Computed values

BaC₂ (space group C2/m) / DFT-PBEsol / average nearest-neighbor distance at the 10-coordinate Ba site: 3.167 Å
Ca₂PdAu₃In₂ (space group P3m1) / DFT-r2SCAN / lattice parameter along the a axis: 4.693 Å / cell length c: 9.143 Å / density ρ: 9.591 g/cm³ / mean distance to the closest neighbouring atom: 2.872 Å / min. Ca–1NN distance: 2.999 Å / maximum first-shell Ca–neighbour separation r_max: 3.535 Å
Cr₄ZrSe₈ (space group P3̄m1) / DFT-PBEsol / mean atomic volume: 19.4 Å3/atom
Ba2In7Sn (space group P-4m2), at 1 GPa / DFT-PBEsol (remark: doubtful) / mean density of states in a window of roughly ±0.2 eV centred on E_F: 0.278 states/eV per atom
TiMoCo₄Ag₂ (space group P4̄m2) / DFT-r2SCAN / mean atomic volume: 12.9 Å3/atom
AgCuTeO₄ (space group I4̄) / SCAN / theoretical energy gap: 0.00 eV
YCoMn (space group Pmma) / DFT-PBEsol / lowest q = 0 optical phonon frequency ν_opt (minus sign if imaginary): 103.8 cm⁻¹
ordered InAs₀.₂Sb₀.₈ (space group R3̄m) / DFT-PBEsol / mean atomic volume: 26.5 Å3/atom
Zr3GeO8 (space group I-42m), -1.6% uniaxial strain along [001] / DFT-HSE06 / theoretical E_g^dir: 5.931 eV / strain energy per atom: 2.894 meV per atom / uniaxial stress (tension positive): -5.107 GPa
Rb₂SeCl₄Br₂ (space group I4/mmm), lattice parameters set to Rb₂SCl₄Br₂ values / DFT-HSE06 / CBM effective mass: 0.49 m_e
HfPtNi₄ (space group F4̄3m), strained +1.12% in shear between [001] and [110] / DFT-r2SCAN / mean density of states in a window of roughly ±0.2 eV centred on E_F: 0.905 states/eV per atom / strain energy per atom: 0.534 meV per atom / σ_shear: 1.244 GPa
AgSnSb (space group F-43m) / DFT-r2SCAN / heat of formation: 0.12 eV atom⁻¹